When W3Ta [Pm-3n] is calculated with LDA, the E_f is 0.12 eV per atom.
When NbRu4Zn2Ge [P4/mmm] is calculated with PET-OMat-S (machine-learned potential), the E_f is -0.19 eV per atom.
When Ta9Sn2Pb [C2/m] is calculated with LDA, the E_f is 0.11 eV per atom.
When Ti4W [R-3m] is calculated with r²SCAN, the E_f is 0.05 eV per atom.
When KNa2N9 [C2/m] is calculated with RPA@r2SCAN (remark: doubtful: it includes the strain energy of another functional's geometry), the E_f is 0.02 eV per atom.
When TaNbV2C2 [P3m1] is calculated with LDA+SOC (remark: doubtful: it includes the strain energy of another functional's geometry), the E_f is -0.47 eV per atom.
When ScGe2 [Cmcm] is calculated with r2SCAN+D3(BJ), the E_f is -0.63 eV per atom.
When TiNb2C2 [Immm] is calculated with MACE-MPA-0 (machine-learned potential), the E_f is -0.64 eV per atom.
When Lu2C3N6 [R32] is calculated with r²SCAN, the E_f is -0.90 eV per atom.
We ran RPA@r2SCAN on MgAg2GeO4 [I-4] and found that its E_f is -1.53 eV per atom.
When CuAg3Br4 [P-43m] is calculated with LDA, the E_f is -0.42 eV per atom.
When TaSi [Pnma] is calculated with HSE06 (remark: doubtful: it includes the strain energy of another functional's geometry), the E_f is -0.47 eV per atom.
We ran SCAN on W3MoRu2 [P4/mmm] and found that its E_f is 0.24 eV per atom.
We ran HSE06 on MgSnCu3Ag [R3m] and found that its E_f is -0.10 eV per atom.
We ran r²SCAN on ScIn2Ga2N5 [R3m] and found that its E_f is -0.59 eV per atom.
We ran r2SCAN-L on BaAuIn3 [I4mm] and found that its E_f is -0.55 eV per atom.
When gadolinia [R-3c] is calculated with r²SCAN, the E_f is -3.67 eV per atom. When Gd2O3 (phase not stated) is measured, the formation enthalpy is -1816 kJ/mol (from heat of combustion of Gd metal, per Gd atom).
We ran optPBE-vdW on Sc3LuO6 [P3m1] and found that its E_f is -3.68 eV per atom.
We ran r²SCAN on AlZn2SbSO5 [P1] and found that its E_f is -1.68 eV per atom.
We ran HSE06 on Al7P2Bi3Sb2 [R3m] and found that its E_f is -0.21 eV per atom.
We ran HSE06 on SrNiSnN [P4/nmm] (remark: doubtful: it includes the strain energy of another functional's geometry) and found that its E_f is -0.36 eV per atom.
We ran r²SCAN on InGaSSe [C2/m] (remark: doubtful: it includes the strain energy of another functional's geometry) and found that its E_f is -0.62 eV per atom.
When SrCa2P2 [P-3m1] is calculated with MS2, the E_f is -1.24 eV per atom.
When LaCuAl6 [P4/mmm] is calculated with r2SCAN-L, the E_f is -0.34 eV per atom.
We ran HSE06 on Pb4SnTe5 [R-3m] and found that its E_f is -0.43 eV per atom.
When AuAgCu [Imm2] is calculated with SevenNet-l3i5 (machine-learned potential) (remark: doubtful: it relaxed to a cell whose proportions differ from the given one's by over 8%), the E_f is 0.01 eV per atom.
When CaCu2SiTe4 [I-42m] is calculated with HSE06, the E_f is -0.54 eV per atom.
We ran r2SCAN-L on TiNb3C2N2 [I4/mmm] (remark: doubtful: it includes the strain energy of another functional's geometry) and found that its E_f is -1.06 eV per atom.
When Sc2SbTe [R3m] is calculated with PBEsol, the E_f is -1.07 eV per atom.
We ran LDA on Y2Ti2GeSi [P4mm] and found that its E_f is -0.75 eV per atom.
When ScTiFeRe3 [R3m] is calculated with PBEsol, the E_f is -0.23 eV per atom.
When Sc3Co6AlIn2 [C2/m] is calculated with LDA (remark: doubtful: it includes the strain energy of another functional's geometry), the E_f is -0.31 eV per atom.